{"compound": "MgZrPd2", "space_group": "Cmmm, no. 65", "system": "(100)-plane biaxial strain: +3%", "method": "DFT-r2SCAN", "lattice parameter a [Å]": 6.456, "unit cell dimension b [Å]": 14.07, "c lattice constant [Å]": 3.117, "theoretical density [g/cm^3]": 7.704, "⟨dNN⟩ [Å]": 2.845, "minimum distance from Zr to its nearest neighbors [Å]": 2.847}